We ran r2SCAN+rVV10 on CsBa3(CN2)(N3)F4 (Cmme) (temperature: 700, phases: crystal) and found that its volume of the crystal at 700 K, by ab initio dynamics is 19.88 Å³ per atom.